{"compound": "As2 K4 Pt1", "space_group": "R-3m", "system": "300 K", "method": "r2SCAN+rVV10", "frequency below which heat is carried (50%) [cm-1]": 28, "frequency below which heat is carried (90%) [cm-1]": 69}
{"compound": "Ba2 F1 Fe1 O3", "space_group": "P4/nmm", "system": "600 K", "method": "r2SCAN+U", "frequency below which heat is carried (50%) [cm-1]": 58, "frequency below which heat is carried (90%) [cm-1]": 316}